Calculated properties

TiMn2Al in Fm-3m, (110) surface, 10.4 Å film by PBEsol+DMFT => computed E_gap 0.0 eV